When AuAg$_2$In (P$\bar{3}$m1) is calculated with DFT (PBEsol), the E$_f$ is 0.01 eV atom⁻¹.

We ran MACE-MPA-0 (machine-learned potential) on RhPt$_4$ (I4/m) and found that its E$_f$ is -0.01 eV atom⁻¹.

We ran HSE06 hybrid DFT on Mg$_2$Cd$_4$Se$_2$S$_3$Te (Cm) and found that its E$_f$ is -0.92 eV atom⁻¹.

When a sheet of ZrSnSe4 (P21/m) (1 layer) is calculated with PET-OMAD-S+D3(BJ) (machine-learned potential), the E$_f$ is -0.65 eV atom⁻¹.

We ran DFT-LDA on Mg$_2$ZrTiO$_6$ (P2$_1$/c) (remark: doubtful: it includes the strain energy of another functional's geometry) and found that its E$_f$ is -3.36 eV atom⁻¹.

We ran r2SCAN meta-GGA on ordered Hf$_{0.125}$Ti$_{0.875}$N (C2/m) and found that its E$_f$ is -1.97 eV atom⁻¹.

We ran r2SCAN meta-GGA on YRh$_4$Ga$_2$Al (R$\bar{3}$m) and found that its E$_f$ is -0.89 eV atom⁻¹.

We ran r2SCAN meta-GGA on RuInO4 (P2/c) (remark: not the ground state) and found that its E$_f$ is -1.36 eV atom⁻¹.

We ran DFT-LDA on Cd$_4$HgSeTe$_4$ (Imm2) (remark: doubtful: it includes the strain energy of another functional's geometry) and found that its E$_f$ is -0.32 eV atom⁻¹.

When Y$_2$Mo$_2$Ge$_2$C (C2/m) is calculated with DFT-LDA (remark: doubtful: it includes the strain energy of another functional's geometry), the E$_f$ is -0.62 eV atom⁻¹.

We ran r2SCAN meta-GGA on ScAlGe (C2/m) and found that its E$_f$ is -0.57 eV atom⁻¹.

When Ta$_5$W$_3$ (P4/mmm) is calculated with optB88-vdW (remark: doubtful: it includes the strain energy of another functional's geometry), the E$_f$ is -0.09 eV atom⁻¹.

We ran DFT (PBEsol) on Ta$_3$TiC$_4$ (I4/mmm) and found that its E$_f$ is -0.78 eV atom⁻¹.

We ran optB86b-vdW on CrW5Pt2 (P-4m2) (remark: doubtful: it includes the strain energy of another functional's geometry) and found that its E$_f$ is 0.02 eV atom⁻¹.

When Hf$_7$ZrC$_4$S$_2$O$_2$ (Pm) is calculated with OFR2 (remark: doubtful: it includes the strain energy of another functional's geometry), the E$_f$ is -1.65 eV atom⁻¹.

We ran HSE06 hybrid DFT on a free-standing 2D crystal of GeO (Imm2) (1 monolayer) (remark: doubtful: it includes the strain energy of another functional's geometry) and found that its E$_f$ is -1.08 eV atom⁻¹.